Y3Lu3Al2N (Fmm2) by r²SCAN → density of states within about 0.2 eV of the Fermi level 0.777 states/eV per atom, shear modulus (Hill average) 47.19 GPa, Young's modulus (Hill average) 115.3 GPa, Poisson's ratio (Hill average) 0.222, longitudinal speed of sound in a polycrystal 4.412 km/s, transverse speed of sound in a polycrystal 2.638 km/s